DFT results

* wurtzite ZnO:Hf with 2.08% cation-site substitution and 2.08% of cation sites vacant for charge compensation, zero stress, single Zn46HfO48 SQS, homogeneous polarization switching via the nonpolar h-BN-like phase: HSE06 on r2SCAN+rVV10 geometries computed VBM–CBM gap (at the transition state) 2.84 eV